Simulation summary

formula, system, theory, remark, result
bilayer of ZrSSe (S-Zr-Se from the bottom) on HfSe2 in AbC BaC stacking, "sites lettered from the bottom, anions in capitals, strained to a common lattice", optB86b-vdW, not checked against measurements; sensitive to the choice of valence shells, relative stacking energy (AbC AcB set to zero) -3.64 meV per unit cell; interlayer distance between facing atomic planes 3.054 Å
pristine Ti(0001), "ordered monolayer of the carboxylic acid C7H6O2 (R-COOH → RCOO* + ½ H2, R = phenyl)", rev-vdW-DF2, "not checked against measurements; r2SCAN+rVV10's magnetism here may be an artefact; a small difference, which magnifies errors; at one density or more, a carboxylate has bent over, and binds through its carbon too; at one density or more, without spin, though the layer may be magnetic", differential reaction energy per molecule from 3.37 to 3.85 molecules/nm² (negative = favorable) -4.5 eV; differential reaction energy per molecule from 3.85 to 4.49 molecules/nm² (negative = favorable) -5.6 eV